Calculated properties

| compound | case | functional | remark | energy of the final state relative to the neutral dangling bond alone and HF in the gas [eV] |
|---|---|---|---|---|
| threefold As with two Ga and one As neighbour, carrying a dangling bond, near the interface of Al2O3 on As-terminated GaAs(001) | 1.2 Å into the GaAs from interface 1, the upper As-terminated (001) face of GaAs against Al2O3, total charge 0, reaction: As• + HF → As-F + H | HSE06 | one path at one site in one model; the dangling bond's spin starts on another atom; the released atom ends up bonded, not free; an end point may not be fully relaxed; the path dips below its end; not checked against measurements | 0.83 |